Within transition-state theory on PBEsol with r²SCAN+rVV10's prefactor, a single W adatom on Ta(110) with Zn in a quarter of its top layer (remark: not checked against measurements; the added element's arrangement is assumed) is found to have a rate per path of hopping in the easiest direction (25 °C) of 4.7e-11 s⁻¹, a rate per path of hopping in the easiest direction (100 °C) of 1.9e-06 s⁻¹, a rate per path of hopping in the easiest direction (250 °C) of 0.32 s⁻¹ and a rate per path of hopping in the easiest direction (400 °C) of 260 s⁻¹. Within LAK on r²SCAN geometries, an In atom (bonded to 5 O; 3.03 Å from the defect) at an O vacancy holding two H (charge +2; as one H on metal and a hydroxyl; the missing O was bonded to 2 In, 1 Ga and 1 Zn; nearest metals Zn at 2.0 Å, In at 2.2 Å, In at 2.3 Å, Ga at 2.5 Å and In at 3.4 Å) in amorphous In-Ga-Zn oxide (In:Ga:Zn = 1:2:1) (remark: such values missed their lab check, which had only other elements; a learned potential made the glass) is found to have a quadrupole coupling C_Q of ¹¹⁵In of -237 MHz. In on P's site near the interface of Al2O3 on In-terminated InP(001) (4.7 Å into the InP from interface 2, the lower cation-terminated (001) face of InP against Al2O3, at a site bonded to 4 In) was studied in HISS (remark: one site in one model; includes a wider rearrangement of the stack; not converged with the cell's size; the same calculation in HSE06 missed its lab check), where its transition level above valence band of InP (+4/+3) equals 0.35 eV and its transition level above valence band of InP (+3/+2) equals 0.51 eV. Within r²SCAN-D4//ωB97X-D3(BJ), the gas-phase abstraction Rh(EtCp)(cod) + OH → Rh(cyclo[CH2CH2CHCHCH2CHCHCH])(EtCp) + H2O (cod: 1,5-cyclooctadiene) (remark: the same calculation in ωB97M-V missed its lab check on activation energies) is found to have an activation enthalpy at 298 K (from separated reactants, doublet path) of -25.7 kJ/mol. A defect pair of a B substitutional and a S substitutional in cubic diamond (carbon) (charge-state-specific ground-state geometry) was studied in hybrid DFT (HSE06), where its change in formation energy at a hydrostatic volume change of -1.5% (charge -1, Fermi level at the valence band top) equals 449 meV, its change in formation energy at a hydrostatic volume change of +1.5% (charge -1, Fermi level at the valence band top) equals -442 meV, its change in formation energy at -2% biaxial strain in the (001) plane in the most favourable orientation (charge -1, Fermi level at the valence band top) equals 607 meV, its change in formation energy at +2% biaxial strain in the (001) plane in the most favourable orientation (charge -1, Fermi level at the valence band top) equals -1863 meV, its change in formation energy at -1% strain under uniaxial stress along [110] in the most favourable orientation (charge -1, Fermi level at the valence band top) equals 95 meV and its change in formation energy at +1% strain under uniaxial stress along [110] in the most favourable orientation (charge -1, Fermi level at the valence band top) equals -720 meV. Within HISS, an Ir atom occupying an In lattice site in bixbyite indium sesquioxide (space group Ia-3) (In site surrounded by 6 O atoms averaging 2.18 Å away, m_tot(q = +1) = 1 μB, m_tot(q = 0) = 0 μB) is found to have a mass-weighted displacement ΔQ between the charge states (+1/0) of 1.40 amu^½ Å and a largest displacement of an atom between the charge states (+1/0) of 0.10 Å. Within LAK on r²SCAN geometries, an O atom (neighbours Ga at 1.85 Å (which has 3 O), In at 2.04 Å (6 O), In at 2.28 Å (6 O); 3.04 Å from the defect) at an O vacancy holding one H (charge 0; as H on metal; the missing O was bonded to 2 In, 1 Ga and 1 Zn; nearest metals Zn at 1.9 Å, Ga at 2.0 Å, In at 2.5 Å, In at 3.0 Å and In at 3.6 Å) in amorphous In-Ga-Zn-O (In:Ga:Zn = 3:2:1) (remark: a learned potential made the glass; it may ionize in a larger cell; this form is never the stable one in HSE06) is found to have a net s spin on the atom (in its PAW sphere) of 0.008 electrons and a net p spin on the atom (in its PAW sphere) of 0.041 electrons. a vertical stack of monolayer ZrS2 (top) and polar monolayer CuGaP2Se6 (bottom) (√3×√3-on-1×1 stacking rotated by 30°, strain put on the polar layer, its polarization switched from pointing away from ZrS2 to pointing toward it) was studied in optB86b-vdW (remark: not checked against measurements; sensitive to the choice of valence shells), where its change in energy equals -0.78 meV/Å². Within hybrid DFT (HSE06), a C dangling bond (backed by three Si, a C adatom on the hollow site) with added H near the interface of SiO2 on the polar faces of 4H-SiC (model 3) (0.4 Å into the amorphous SiO2 from interface 1, the Si face, (0001), of 4H-SiC against SiO2) (remark: one site in one model; this method missed its lab check) is found to have an isotropic Si-29 hyperfine coupling of the atom with the most spin (charge state -1) of -672.9 MHz. Within DD-PBE0 on HSE06 geometries, a defect pair of an Al atom occupying a Si lattice site and a Be atom occupying a Si lattice site in 4H-carborundum (4H polytype, charge 0, spin 1/2, on the hexagonal site of Si and the quasi-cubic site of Si, about Cs symmetry, nucleus: Si with 4 C at 1.87 to 1.90 Å, 1.87 Å from the atom with the most spin, mean of 2 alike, the higher in isotropic coupling's size of 2 such) (remark: the ground state is unsure; may be spin-contaminated) is found to have a net spin on the atom (in its Voronoi cell) of 0.003 electrons. Ga_Zn-doped cubic ZnS (F-43m) at 3.12% Zn-site occupancy (8.0×10^20 cm^-3) (non-SOC calculation, ordered array of neutral impurities, host at its undoped r2SCAN lattice constants) was studied in LAK on r²SCAN geometries (remark: not checked against measurements), where its calculated mean energy of the majority-spin Ga s level in the gap (above the valence band edge) equals 2.70 eV, its calculated bottom of the majority-spin Ga s level in the gap (above the valence band edge) equals 2.54 eV, its calculated top of the majority-spin Ga s level in the gap (above the valence band edge) equals 2.74 eV, its filling of the majority-spin Ga s level in the gap equals 100 % and its share on Ga of the majority-spin Ga s level in the gap equals 40 %. O on N's site with added H near the interface of Si3N4 on the polar faces of GaN (d = 3.9 Å into GaN, interface 1: Ga-polar GaN(0001)/Si3N4) was studied in DFT (r2SCAN) (remark: one site in one model; this method missed its lab check), where its N-H bond length (charge state +2) equals 1.012 Å, its harmonic N-H stretch wavenumber (charge state +2) equals 3529 cm-1, its anharmonic N-H stretch wavenumber (charge state +2) equals 3385 cm-1, its harmonic N-D stretch wavenumber (charge state +2) equals 2579 cm-1 and its anharmonic N-D stretch wavenumber (charge state +2) equals 2501 cm-1.